r2SCAN run on Hf3Zr (Pmm2) finished: DOS near E_F (about ±0.2 eV) = 0.683 states/eV per atom, avg. Fermi velocity v_F = 3.907 10⁵ m/s